Computed values

DFT-PBEsol run on C2CoNi11Zn4 (#69) finished: mean shortest distance from Co to any other atom = 2.453 Å